With DFT-PBEsol, we obtain for lead zirconium oxide (R-3) ([0001] axis strained by +1.5%, remaining dimensions unchanged) (remark: doubtful: it relaxed to a cell whose proportions differ from the given one's by over 8%) a hole mass (harmonic mean over directions) of 0.978 m_e, an energy relative to the unstrained cell of -0.056 meV/atom and a uniaxial stress, positive in tension of 0.252 GPa.
Calculations on Na2LiSbSe4 (I-4) with TASK yield a hole mass (harmonic mean over directions) of 2.720 m_e and a median energy of the optical transitions of 6.246 eV.
With rev-vdW-DF2, we obtain for SnPt2Se6 (C2/m) (remark: doubtful: the gap is so narrow that the bands may be inverted) a hole mass (harmonic mean over directions) of 0.349 m_e.
With optB88-vdW, we obtain for Ba1 Bi1 Cs1 Hg1 (F-43m) (at the lattice parameters of RbBaHgBi) a hole mass (harmonic mean over directions) of 0.323 m_e.
Calculations on O5 Se1 Sn1 (C2/c) (at 6 GPa) with DFT-PBEsol yield a hole mass (harmonic mean over directions) of 2.522 m_e and a median energy of the optical transitions of 8.274 eV.
Calculations on B4P3As (I-42m) with EV93 yield a hole mass (harmonic mean over directions) of 0.283 m_e.
With DFT-PBEsol, we obtain for Hg1 Pb1 S3 Se1 Zn2 (Cm) a hole mass (harmonic mean over directions) of 0.454 m_e.
With DFT-HSE06, we obtain for Nb1 O4 Rb3 (I-42m) (+3% (100) biaxial strain) (remark: doubtful) a hole mass (harmonic mean over directions) of 3.886 m_e.
Calculations on Ag1 Ca1 F1 Te1 (P4/nmm) (uniaxial strain ∥ [001]: +0.5%) with AM05 (remark: doubtful) yield a hole mass (harmonic mean over directions) of 0.416 m_e.
Calculations on HgInTeI (P3m1) (-0.8% biaxial strain in the (0001) plane) with DFT (LDA) yield a hole mass (harmonic mean over directions) of 0.252 m_e, an energy relative to the unstrained cell of 0.649 meV/atom and a mean in-plane stress, positive in tension of -0.363 GPa.
With DFT-r2SCAN, we obtain for ilmenite-type ZnTiO3 (R-3) (-0.5% uniaxial strain along [0001]) a hole mass (harmonic mean over directions) of 1.444 m_e, an energy relative to the unstrained cell of 0.213 meV/atom and a uniaxial stress, positive in tension of -1.197 GPa.
Calculations on Li2InGaSe2Te2 (P1) with DFT-r2SCAN (remark: doubtful) yield a hole mass (harmonic mean over directions) of 0.778 m_e.